DFT results

TM run on tetragonal YGaO2Te in No. 99 finished: calculated band gap Eg = 0.00 eV
DFT-r2SCAN run on LaPd2Ga in R-3m finished: mass density = 8.444 g/cm^3, average nearest-neighbour interatomic distance = 2.734 Å, lattice parameter a = 4.415 Å, cell length c = 14.73 Å, average nearest-neighbor distance at the 6-coordinate Ga site = 2.622 Å
DFT-HSE06 run on monoclinic ordered In0.75Al0.25P0.75Sb0.25 in No. 8 (remark: without LO-TO splitting) finished: top zone-centre optical mode = 402 cm^-1
N12 run on cubic RbYRuH6 in No. 216 finished: CBM effective mass = 0.86 mₑ
rVV10 run on hexagonal Te2Se in No. 186, +3% uniaxial strain along [1-100], other dimensions held finished: total energy per atom referenced to zero strain = 5.073 meV/atom, uniaxial stress (tension positive) = 1.689 GPa
DFT-PBEsol run on monoclinic ordered Pd5Zn0.5Hg0.5 in No. 12 finished: longitudinal wave speed cL in a polycrystal = 4.558 km/s, polycrystalline shear wave velocity = 2.059 km/s, ΘD (elastic) = 281.5 K
DFT-r2SCAN run on trigonal BaZnAsH in No. 156, on the lattice of BaZnPH finished: average nearest-neighbour interatomic distance = 2.102 Å, average nearest-neighbor distance at the 3-coordinate As site = 2.481 Å
PBEsol+D3 run on MgGaAlSe3Te in P1 (remark: doubtful) finished: directional harmonic mean hole mass ⟨1/mh*⟩⁻¹ = 0.388 mₑ